Computed values

[DFT (r2SCAN)] Na2AlH5 [P4/mmm, No. 123]: calculated smallest direct gap = 2.767 eV
[hybrid DFT (HSE06)] BeCuGe2As4 [I-42m]: DOS within ~0.2 eV of EF = 0.324 states/eV per atom
[hybrid DFT (HSE06)] LaCoNiP2 [I-4m2, No. 119]: S-wave velocity of the polycrystalline material = 3.200 km s⁻¹, elastic Debye temperature θD = 418.8 K
[DFT (r2SCAN)] BaCaGa4O8 [Imm2]: calculated smallest direct gap = 3.849 eV